crystal	space group	theory	remark	net magnetization [Bohr magnetons per atom]
LaPd5Sb	R-3	r²SCAN+rVV10	-	0.00
Sr6N3HBr2	P-3m1	r2SCAN	-	0.00
W5Mn4Ru	P4/mmm	r2SCAN	the magnetic order is undecided	0.00
Ti3B4	Immm	r2SCAN	-	0.00
MoMnB3	Cmcm	r2SCAN	-	0.00
Cs2Rb5O2Br3	I4/mmm	r2SCAN	-	0.00
HfZn3Ga3	P4/mmm	r2SCAN	-	0.00
Bi3ScO6	Ia-3	r2SCAN	-	0.00
VTe4	P4/mcc	r²SCAN+rVV10	-	0.00
Li5AlCl8	Cmmm	r2SCAN	-	0.00
Sr4LaO(BO3)3	Cm	r2SCAN	-	0.00
Sr10MnRu4O20	I4/m	r2SCAN	the magnetic order is undecided	0.37
CaNi4O6	Cmcm	r2SCAN	-	0.00
Ti4GaC3 MAX phase	-	r2SCAN	-	0.00
LaNbSi	P4/nmm	PBEsol	-	0.00
Na2Te4O9	P-1	r2SCAN	-	0.00
TiV15O24	P1	r²SCAN+U	the magnetic order is undecided	0.12
RbSrBr3	Cmcm	r²SCAN+rVV10	-	0.00
NaInSi2O6	C2/c	r2SCAN	-	0.00
CdInAsS	R3m	r²SCAN+rVV10	-	0.00
CuAu-ordered copper indium sulfide	P-4m2	r2SCAN	-	0.00
Sr3Si2As4	C2/c	r2SCAN	-	0.00
Ti3O5	C2/m	r2SCAN	-	0.00
InSb2Se3	P-3m1	r²SCAN+rVV10	-	0.00